Simulation summary

Within PBEsol ΔSCF on r2SCAN geometries, a copper atom occupying a gallium lattice site in gallium(III) arsenide (charge -2, atom: Ga with 4 As at 2.42 to 2.47 Å, 4.0 Å from the defect) (remark: such values missed their lab check, which had only other elements; one k-point can split like atoms by about 0.3 eV) is found to have an E$_B$(Ga 2p) − E$_B$(Ga 2p, perfect crystal) of -0.54 eV. N on O's site next to Sn on Ga's site in beta-Ga2O3 in C2/m (charge 0, on the O site with 4 Ga at 1.87 to 2.07 Å and the Ga site with 6 O at 1.94 to 2.07 Å, atom: Ga with 5 O at 1.93 to 2.24 Å and 1 N at 1.96 Å, 2.0 Å from the defect) was studied in PBEsol ΔSCF on r2SCAN geometries (remark: such values missed their lab check, which had only other elements), where its gallium 2p core-electron binding energy minus its value at the same site in the defect-free lattice equals -0.27 eV and its ΔE$_B$(Ga 2p) relative to the perfect-crystal Ga site average equals -0.33 eV.